1. C11b Cr2Al (I4/mmm): OFR2 density of states within about 0.4 eV of the Fermi energy 0.736 states/eV per atom
2. potassium sodium yttrium chloride KNa2YCl6 (R3, #146), Se_Cl defect (site 1 of 2), 1 in every 18 substituted: r²SCAN+D3(BJ)-ATM total spin moment per cell 1 Bohr magnetons, maximum spin magnetic moment on a single atom 0.712 Bohr magnetons
3. La2Pd2PAsO2 (P4mm, #99): r²SCAN+D3(BJ)+SOC density of states within about 0.4 eV of the Fermi energy 0.378 states/eV per atom
4. Y2Ni2Ga (Immm), (100) surface, 8.3 Å film: HSE06 (remark: doubtful: it includes the strain energy of another functional's geometry) surface energy γ 1.4 J m-2